Calculated properties

monoclinic LuLiSSe [C2/m, No. 12]; PET-OMat-S+D3(BJ) (machine-learned potential); cell volume per atom: 21.8 Å^3/atom
hexagonal Pd2AgCu2In [P-6m2, No. 187], at 4 GPa; r²SCAN; cell volume per atom: 14.8 Å^3/atom
orthorhombic InGa3PAs3 [Pmm2, No. 25]; r²SCAN; cell volume per atom: 23.4 Å^3/atom
cubic CaLaGa4 [F-43m, No. 216]; mBEEF; cell volume per atom: 21.0 Å^3/atom
tetragonal FeRuPt4Ni4 [P4mm, No. 99]; HSE (remark: doubtful); cell volume per atom: 13.3 Å^3/atom
PtPd2NiGe4 [Pm]; r²SCAN; cell volume per atom: 15.6 Å^3/atom
tetragonal Cu2ScAlSe4 [I-42m, No. 121]; GGA-PBEsol; cell volume per atom: 22.4 Å^3/atom
monoclinic HfTaV2O8 [C2/m, No. 12]; GGA-PBEsol; cell volume per atom: 11.0 Å^3/atom